monoclinic AgHfPO5 (C2/c, monoclinic) by PBEsol (remark: without LO-TO splitting) => highest optical phonon frequency at Γ 1059 cm⁻¹
BaSrSe2O6 (R-3) by r2SCAN (remark: without LO-TO splitting) => highest optical phonon frequency at Γ 794 cm⁻¹
tetragonal YNiP2 (I-4m2, tetragonal) by HSE06 (remark: without LO-TO splitting) => highest optical phonon frequency at Γ 402 cm⁻¹
tetragonal NaLi2N (I-4m2, tetragonal) by PBEsol (remark: doubtful; without LO-TO splitting) => highest optical phonon frequency at Γ 689 cm⁻¹
C15 NbCr2, (001) biaxial strain, ε = +1% by HISS (remark: without LO-TO splitting) => highest optical phonon frequency at Γ 441 cm⁻¹
orthorhombic Li2Zn (Cmcm, orthorhombic) by HSE06 (remark: without LO-TO splitting) => highest optical phonon frequency at Γ 392 cm⁻¹
D022 tantalum trialuminide, shear strain of +2.25% between the [100] and [001] directions by EAM (force field) (remark: without LO-TO splitting) => highest optical phonon frequency at Γ 279 cm⁻¹
GeSe2 (P63mc), -4.5% biaxial strain in the (0001) plane by rVV10 (remark: without LO-TO splitting) => highest optical phonon frequency at Γ 244 cm⁻¹
PbBiVO5 (P-1), -1.5% uniaxial strain along [001] by PBEsol (remark: without LO-TO splitting) => highest optical phonon frequency at Γ 849 cm⁻¹
rhombohedral CrNiO3 (R-3, rhombohedral) by HSE06 (remark: without LO-TO splitting) => highest optical phonon frequency at Γ 717 cm⁻¹
Au2HgSiSSe3 (Cm) by BEEF-vdW (remark: without LO-TO splitting) => highest optical phonon frequency at Γ 472 cm⁻¹
hexagonal AuZn5 (P-62m, hexagonal), (0001) biaxial strain, ε = -0.5% by MACE-MPA-0 (machine-learned potential) (remark: without LO-TO splitting) => highest optical phonon frequency at Γ 158 cm⁻¹
Pb2Ti3O8 (C2/m), +1.5% biaxial strain in the (010) plane, other dimensions held by PBEsol (remark: without LO-TO splitting) => highest optical phonon frequency at Γ 652 cm⁻¹
cubic Mg2Sc6O (Fm-3m, cubic) by HSE06 (remark: without LO-TO splitting) => highest optical phonon frequency at Γ 346 cm⁻¹
Ga4As3Bi (Amm2) by PBEsol (remark: without LO-TO splitting) => highest optical phonon frequency at Γ 253 cm⁻¹
tetragonal AlBN2 (P-4m2, tetragonal) by PBEsol (remark: without LO-TO splitting) => highest optical phonon frequency at Γ 939 cm⁻¹
trigonal RbLiSnCl6 (P312, trigonal), (0001) biaxial strain, ε = -1.6% by PET-OMat-S+D3(BJ) (machine-learned potential) (remark: without LO-TO splitting) => highest optical phonon frequency at Γ 321 cm⁻¹
K2CaCd2Te4 (C2/m) by PBEsol (remark: without LO-TO splitting) => highest optical phonon frequency at Γ 197 cm⁻¹
hexagonal Ni3Ag2Bi (P-6m2, hexagonal) by HISS (remark: without LO-TO splitting) => highest optical phonon frequency at Γ 239 cm⁻¹
monoclinic C6N4 (tetracyanoethylene) (P21/c, monoclinic), under 0.5 GPa pressure by PET-OMat-S+D3(BJ) (machine-learned potential) (remark: without LO-TO splitting) => highest optical phonon frequency at Γ 2280 cm⁻¹
MgNaAgSnS4 (I-4) by r2SCAN (remark: without LO-TO splitting) => highest optical phonon frequency at Γ 349 cm⁻¹
tetragonal HfZrZnIn (I4/mmm, tetragonal), under 15 GPa pressure by PET-MAD-S 1.6 (machine-learned potential) (remark: without LO-TO splitting) => highest optical phonon frequency at Γ 247 cm⁻¹
orthorhombic La2PtCu (Amm2, orthorhombic), (100) biaxial strain, ε = -3.6% by PBEsol (remark: without LO-TO splitting) => highest optical phonon frequency at Γ 151 cm⁻¹
rhombohedral SbAsP6 (R3, rhombohedral) by BLYP+D3(BJ)+SOC (remark: without LO-TO splitting) => highest optical phonon frequency at Γ 386 cm⁻¹
tetragonal RuIr (P4/mmm, tetragonal) by LDA (remark: without LO-TO splitting) => highest optical phonon frequency at Γ 182 cm⁻¹
tetragonal NaLiCuPS4 (I-4, tetragonal), (001) biaxial strain, ε = +1.6% by PBEsol (remark: without LO-TO splitting) => highest optical phonon frequency at Γ 515 cm⁻¹
MAX-phase niobium gallium carbide, (10-10) biaxial strain, ε = +0.8% by CHGNet 0.3.0 (machine-learned potential) (remark: without LO-TO splitting) => highest optical phonon frequency at Γ 351 cm⁻¹
tetragonal CoSi2 (cobalt disilicide) (I4/mcm, tetragonal), under 1.5 GPa pressure by GFN1-xTB (tight binding) (remark: without LO-TO splitting) => highest optical phonon frequency at Γ 378 cm⁻¹
tetragonal Zr2Ti2GeSi (P4mm, tetragonal), (001) biaxial strain, ε = +1% by PET-OMat-S (machine-learned potential) (remark: without LO-TO splitting) => highest optical phonon frequency at Γ 325 cm⁻¹
tetragonal PtSeO4 (I-4, tetragonal) by PBEsol (remark: without LO-TO splitting) => highest optical phonon frequency at Γ 672 cm⁻¹
cubic Ba2AlNbO6 (barium aluminum niobate) (Fm-3m, cubic), at the lattice parameters of Ba2AlBiO6 by SevenNet-0 (machine-learned potential) (remark: without LO-TO splitting) => highest optical phonon frequency at Γ 665 cm⁻¹
orthorhombic Pb2SiS4 (lead thiosilicate) (Ama2, orthorhombic) by PET-OMAD-S (machine-learned potential) (remark: without LO-TO splitting) => highest optical phonon frequency at Γ 501 cm⁻¹